Calculated properties

crystal & symmetry & case & functional & remark & result \\
\hline
CoAu$_{5}$In$_{4}$ & Cm & (010)-oriented surface, 6.6 Å thin film & DFT-HSE06 & - & D(E) averaged from about 0.2 eV below to about 0.2 eV above E$_{F}$ 0.351 states/eV per atom; near-E$_{F}$ spin polarization 0.58 %; largest atomic spin magnetic moment 1.999 μB \\
TaMoReSe$_{6}$ & - & selenium-site bromine (Br$_{Se}$) (next to 1 Mo and 2 Re) in a sheet, 1-in-18 replacement & DFT-PBEsol & - & net magnetic moment of the simulation cell (spin only) 1 μB; largest atomic spin magnetic moment 0.309 μB \\
IrPd$_{2}$Sn$_{4}$ & R$\bar{3}$m & (10$\bar{1}$1)-oriented surface, 10.8 Å thin film & vdW-DF2 & - & D(E) averaged from about 0.2 eV below to about 0.2 eV above E$_{F}$ 0.519 states/eV per atom \\
Y$_{4}$AsTe$_{3}$ & Cmmm & - & DFT-r2SCAN & - & a-axis length 8.703 Å; b-axis lattice constant 12.20 Å; c lattice constant 4.266 Å \\
Pb$_{2}$SSe & P4/nmm & neutral selenium-on-lead antisite defect (Se$_{Pb}$) (next to 5 S and 1 Se), 32-atom cell, chemical potentials of the pure elements & DFT-PBEsol & - & energy of formation 2.66 eV \\
In$_{2}$Ga$_{2}$STe$_{5}$ & Cm & (010)-oriented surface, 6.2 Å thin film & DFT-HSE06 & doubtful: the cells may differ in a second way, such as a distortion that only some of them made, so their differences needn't come from the stated change & computed minimum direct band gap 1.959 eV \\
CrIrGa2 & Fm-3m & (110) surface, 4.3 Å film & DFT-r2SCAN & doubtful: it includes the strain energy of another functional's geometry & specific surface energy 1.29 J m-2 \\
HfIr$_{2}$In & I4/mmm & neutral indium-on-hafnium antisite defect (In$_{Hf}$), 32-atom cell, chemical potentials of the pure elements & PET-OMat-S (machine-learned potential) & - & energy of formation 2.32 eV \\
Cu2GeSe3 & P31m & Si substituting for Ge, 1 in 6 & DFT-HSE06 & - & D(E) averaged from about 0.4 eV below to about 0.4 eV above E$_{F}$ 0.189 states/eV per atom \\
karrooite (MgTi2O5) & Cmcm & Ga substituting for Mg, 25% Ga & DFT-r2SCAN & - & net magnetic moment of the simulation cell (spin only) 1 μB; largest atomic spin magnetic moment 0.125 μB \\
L12 Au$_{3}$Cu & - & copper-site aluminum (Al$_{Cu}$), 1-in-8 replacement & PET-MAD-S 1.6 (machine-learned potential) & - & ΔE$_{sub}$ -0.65 eV \\
Sc$_{4}$PN$_{3}$ & Pm$\bar{3}$m & - & DFT-r2SCAN & doubtful: the cell and its end members may not have kept one structure & mixing energy relative to ScN and ScP in the Fm$\bar{3}$m structure 371.0 meV/atom \\